Simulation summary

Sc2SeS in R-3m by r²SCAN => energy of formation -1.98 eV/atom
Cu3Al in Pmmn, no. 59, (1 2 1) surface by r²SCAN => surface energy 1.62 J/m2